First-principles data

Calculations on cobalt aluminide (CoAl) (space group #221) (biaxial tension, εxx = εyy, σzz = 0, z ⊥ (100)) with DFT-PBEsol (remark: past the first instability in r2SCAN) yield a mean in-plane true stress (at 18% biaxial strain) of 32.2 GPa, a mean in-plane true stress (at 20% biaxial strain) of 32.6 GPa, a mean in-plane true stress (at 22% biaxial strain) of 32.8 GPa, a mean in-plane true stress (at 24% biaxial strain) of 32.8 GPa, a mean in-plane true stress (at 26% biaxial strain) of 32.6 GPa and a mean in-plane true stress (at 28% biaxial strain) of 32.1 GPa.
Calculations on the third transition state in the aqueous cleavage of the Si-N bond of Si(OSiH3)2(NH2)-NHSiH3 (a cluster model of silicon oxynitride) by HF2⁻ with NH4⁺ (3 further explicit waters, etchant at 1 mol/L, its parts already together, associative path; at this point: H transfer) with ωB97M-V/SMD//B3LYP-D4 yield a Si-N Wiberg bond order (bond to the leaving group) of 0.56, an intrinsic atomic orbital charge on the central Si of 1.83 e and an intrinsic atomic orbital charge on the leaving N of -1.06 e.
Calculations on a C atom (bonded to 3 H and N; C-N 1.47 Å; one of 4 alike) of intact adsorbed Sn(NMe2)4 on pristine Al(111) (surface concentration Γ = 0.91 nm⁻²) with r2SCAN+rVV10 (remark: partly dissociated, with a bond stretched by over 18%; at best metastable, as a reacted form is lower) yield a shortest bond length C-H of 1.09 Å, a longest bond length C-H of 1.10 Å and a height above the adsorbate-free surface's top heavy atom of 3.2 Å.
Calculations on substitutional Sc on the B site (Sc(B)) in cubic boron arsenide (net charge 0 e) with DFT (r2SCAN) (remark: such values missed their lab check, which had only other elements; one k-point can split like atoms by about 0.3 eV) yield an initial-state B 1s binding-energy shift from the perfect crystal (mean over 3 atoms 3.0 Å from the defect's centre) of 0.29 eV, an initial-state B 1s binding-energy shift from the perfect crystal (mean over 2 atoms 3.6 Å from the defect's centre) of 0.00 eV and an initial-state B 1s binding-energy shift from the perfect crystal (mean over 3 atoms 3.8 Å from the defect's centre) of -0.12 eV.
With PBE0-D3(BJ) on r2SCAN+rVV10 geometries, we obtain for the reaction Si-C + CH3OH → Si-OCH3 + H-C of one molecule with one Si-C bond in a-SiC:H (42 at.% H, Si40C44H60) (averaged over 3 representative bonds) (remark: the same calculation in r2SCAN+rVV10 missed its lab check on reaction energies; the glass is a bond-switching model) a reaction energy (from the free gas and the empty glass, negative if favourable) of 1.03 eV.
Calculations on the reaction C=C + HBr → C(Br)-CH of one molecule with one C=C bond in hydrogenated a-C containing 36 atom % H (C96H54 supercell) (at one 1.37 Å bond picked for a low product, with the attacked C bonded to 1 H and 2 C, and the double bond's other C to 3 C at angles of 108° and 127° to the bond, at the transition state) with r2SCAN+rVV10 (remark: the glass is a bond-switching model; the highest of 2 saddles) yield an imaginary wavenumber with the rest of the glass held still of 160 cm-1, a distance from the attacked C to the double bond's other C of 1.50 Å, a distance from the attacked C to the molecule's Br of 2.53 Å, a distance from the molecule's Br to the transferred H of 2.65 Å and a distance from the double bond's other C to the transferred H of 1.14 Å.
Calculations on a bilayer of GaSe-type Ga2SSe (Se-Ga-Ga-S from the bottom) on GaS with its upper layer shifted 5/6 of the cell's long diagonal from AbbA AccA stacking (sites lettered from the bottom, anions in capitals, strained to a common lattice, AbbA BaaB is at 1/3) with r2SCAN+rVV10 (remark: not checked against measurements) yield an energy relative to AbbA BaaB stacking of 39.43 meV per unit cell, an interlayer spacing between the facing atomic planes of 3.616 Å and an electrostatic potential step (vacuum above minus below) of -224.6 mV.
Calculations on the reaction TiCpCl3* → Ti(cyclo[CCHCHCHCH])Cl3* + H* on Al-terminated Al3Ti(110) precovered with 17.1 H per nm² (1.4 nm² cell) with harmonic transition-state theory on optB88-vdW//rev-vdW-DF2 (remark: the same calculation in rev-vdW-DF2 missed its lab check on clean surfaces' barriers; the surface itself rearranges; the layer rearranges into a higher form than its reference, and a lower one may exist; the search may have missed a lower arrangement of the layer; any barrier to entering the layer is left out; may be too fast, as any rise to the separated fragments isn't counted) yield a log10 of the reaction probability per collision from the gas (300 °C, if the layer doesn't block it) of -3.8.
With DFT-PBEsol, we obtain for wurtzite AlN with Sr on 12.5% of the cation sites and Zr on 12.5% of the cation sites (stress-free, one quasi-random Al36Sr6Zr6N48 cell, uniform polarization reversal through the layered hexagonal structure) (remark: the same calculation in r2SCAN+rVV10 missed its lab check; real films switch at far lower fields) an intrinsic coercive field from the path's steepest slope (forward) of 25.4 MV/cm and an intrinsic coercive field from the path's steepest slope (backward) of 29.3 MV/cm.
Calculations on Cl diffusion along the Σ11 (113)[1-10] symmetric tilt grain boundary in fcc Cu with RPBE (remark: the same calculation in r2SCAN missed its lab check) yield a migration barrier of the pair of substitutional Cl and a vacancy on Cu sites (along [1-10]) of 0.89 eV, a migration barrier of the pair of substitutional Cl and a vacancy on Cu sites (along [33-2]) of 1.09 eV, a migration barrier of the Cl interstitial or interstitialcy (along [1-10]) of 0.35 eV and a migration barrier of the Cl interstitial or interstitialcy (along [33-2]) of 0.82 eV.
Calculations on H_i defect in amorphous In-Ga-Mg oxide, cation ratio In:Ga:Mg = 1:1:1 with HSE06 (relaxed in HSE06) (remark: a learned potential made the glass; not checked against measurements; the RPA puts such levels lower in energy) yield a standard deviation over sites of the transition level (+1/-1, counting only the hydride at -1) of 0.16 eV.
With ωB97M-V//r2SCAN+rVV10, we obtain for the reaction NH3(g) + Cl* → NH2* + HCl(g) (exchange with a surface group; the molecule's H atom bonds to the surface group's Cl atom, and the rest of the molecule stays on the surface) at a surface Ga atom on otherwise adsorbate-free GaN(10-10) surface (adjacent N-H group, surface supercell of 1.32 nm²) (remark: not checked against measurements; a higher saddle may lie on the way; the barrier may be largely the molecule's release from another site) an activation barrier (from the adsorbed state) of 2.98 eV, a transition-state energy (relative to the separated reactants) of 1.11 eV, a reverse barrier (from the adsorbed products) of 0.24 eV and an overall barrier (largest rise from any state to a later one, desorption included) of 3.38 eV.